Calculated properties

We ran PBEsol on Pb2Zn3STe4 (R3m) and found that its cell volume per atom is 31.5 A^3/atom.